DFT results

With r2SCAN, we obtain for substitutional Ga on the Si site near the interface of SiO₂ on the polar faces of GaN (depth 3.5 Å in a-SiO₂ from interface 1 with the Ga face (0001) of GaN, site with 4 O neighbours) (remark: one site in one model; shallow levels aren't counted) an energetically favoured charge state with E_F at the top of the GaN valence band of 0.00 e and a stable charge state at the CBM of GaN of -1 e.